{"compound": "Sr₂ScRuO₆", "space_group": "R-3", "system": "neutral oxygen-site vacancy, 30-atom cell, μ_i = μ_i(pure element)", "method": "HSE06 hybrid DFT", "remark": "not the ground state; doubtful: it includes the strain energy of another functional's geometry", "formation energy E_f [eV]": 3.8}
{"compound": "InGa5Te3Se3", "system": "neutral Se vacancy (site 1 of 3) in a sheet, 36-atom cell, from the pure elements", "method": "r2SCAN meta-GGA", "formation energy E_f [eV]": 2.9}
{"compound": "MnTa2S4Se2", "space_group": "P3m1", "method": "r2SCAN+rVV10", "remark": "not the ground state", "density of states within about 0.4 eV of the Fermi energy [states/eV per atom]": 0.416, "spin polarization P close to the Fermi level [%]": -0.58, "largest atomic spin magnetic moment [Bohr magnetons]": 3.357}
{"compound": "Ti₄CoSn(101) surface", "space_group": "P4/mcc", "system": "8.0 Å thick film", "method": "r2SCAN+rVV10", "work function Φ [eV]": 4.0}
{"compound": "LiUN₂(001) surface", "space_group": "I4₁/amd", "system": "5.5 Å thick film", "method": "r2SCAN meta-GGA", "remark": "doubtful: it includes the strain energy of another functional's geometry", "surface formation energy [J/m^2]": 0.8}
{"compound": "Pd2AuZn", "space_group": "P4/mmm", "system": "Cu substituting for Au, 1 in 8", "method": "r2SCAN meta-GGA", "substitution energy E_sub [eV]": 0.2}
{"compound": "Ba2SrS3", "space_group": "Immm", "system": "(001) surface, 13.2 Å film", "method": "HSEsol+SOC", "computed bandgap energy [eV]": 2.9}
{"compound": "Sn5GeSi5C", "space_group": "Cm", "method": "r2SCAN meta-GGA", "average volume per atom [Å³/atom]": 24}
{"compound": "Sc₃Pd₂", "space_group": "P4/mmm", "method": "HSE06 hybrid DFT", "density of states within about 0.2 eV of the Fermi energy [states/eV per atom]": 0.800}
{"compound": "Pb₇S₃Se₄", "space_group": "C2/m", "method": "r2SCAN+rVV10", "E_form [eV per atom]": -0.7}
{"compound": "orthorhombic cadmium stannate", "system": "selenium on the oxygen site (5-fold site), site fraction 1/16", "method": "r2SCAN meta-GGA", "cell parameter a [Å]": 5.617, "lattice constant b [Å]": 10.41, "unit cell dimension c [Å]": 3.240, "average distance from the impurity site to the 5 nearest atoms [Å]": 2.584, "atomic volume change ΔΩ/Ω_0 [%]": 6.648}
{"compound": "MnCo₅Ge₃", "space_group": "P6₃/mcm", "system": "zinc on the cobalt site (11-fold site), site fraction 1/20", "method": "r2SCAN meta-GGA", "remark": "not the ground state; doubtful: the cells may differ in a second way, such as a distortion that only some of them made, so their differences needn't come from the stated change", "density of states within about 0.4 eV of the Fermi energy [states/eV per atom]": 0.660, "spin polarization P close to the Fermi level [%]": -35.85, "total magnetic moment per cell [Bohr magnetons]": 32.4}
{"compound": "HfPt2Ni", "space_group": "P4/mmm", "method": "r2SCAN meta-GGA", "density of states within about 0.4 eV of the Fermi energy [states/eV per atom]": 0.249}
{"compound": "ZrW₂MoN₂(110) surface", "space_group": "P4mm", "system": "8.5 Å thick film", "method": "HSE12+SOC", "computed bandgap energy [eV]": 0.0}
{"compound": "dinickel germanide (Ni₂Ge)", "space_group": "P-62m", "system": "neutral nickel-site vacancy (12-fold site), in the germanium-rich limit, using a cell of 27 atoms", "method": "DFT (PBEsol)", "formation energy E_f [eV]": 0.2}
{"compound": "V2CS", "space_group": "R-3m", "system": "(11-20) surface, 9.1 Å film", "method": "SG4", "remark": "doubtful: it includes the strain energy of another functional's geometry", "surface formation energy [J/m^2]": 2.4}
{"compound": "BaAlSiF(100) surface", "space_group": "P4/nmm", "system": "4.2 Å thick film", "method": "GW (G0W0@r2SCAN)", "computed minimum direct band gap [eV]": 2.108}
{"compound": "ThCoSb", "space_group": "F-43m", "system": "rhodium on the cobalt site, site fraction 1/8", "method": "PET-OMat-S (machine-learned potential)", "substitution energy E_sub [eV]": -0.9}
{"compound": "AgGa₂AsSe₂", "space_group": "I-4m2", "method": "DFT (PBEsol)", "E_form [eV per atom]": -0.4}
{"compound": "TiIr₃(10-11) surface", "space_group": "P6₃/mmc", "system": "9.6 Å thick film", "method": "HSE06 hybrid DFT", "remark": "doubtful: it includes the strain energy of another functional's geometry", "surface formation energy [J/m^2]": 3.1}
{"compound": "Cd₅ZnSTe₅", "space_group": "P3m1", "system": "neutral sulfur on the tellurium site (site 2 of 5), periodic cell with 36 atoms", "method": "HSE06 hybrid DFT", "computed largest spacing between adjacent energy levels near the Fermi level [eV]": 1.027, "computed HOMO-LUMO gap [eV]": 1.027}
{"compound": "Hf₄Co₇Ge₆", "space_group": "Im-3m", "system": "nickel on the cobalt site (6-fold site), with 7.14% nickel", "method": "MS-PBEl", "density of states within about 0.4 eV of the Fermi energy [states/eV per atom]": 0.535}
{"compound": "Ru4NiAl5", "space_group": "P4/mmm", "system": "(110) surface, 8.4 Å film", "method": "r2SCAN meta-GGA", "computed bandgap energy [eV]": 0.0}
{"compound": "Fe₂Co₅Pd₅", "space_group": "C2/m", "method": "EAM (force field)", "bulk modulus [GPa]": 183}